First-principles data

[r²SCAN] InNbTi in P6₃/mmc: mean imaginary dielectric constant ε₂ due to interband transitions at wavelengths of 800 to 2500 nm = 34